Calculated properties

* Tl2Hg2ZnS4 in Pbcn: r²SCAN+rVV10 D$_{calc}$ 7.40 g/cm3, energy relative to competing phases 47 meV per atom, cohesive energy 2.66 eV per atom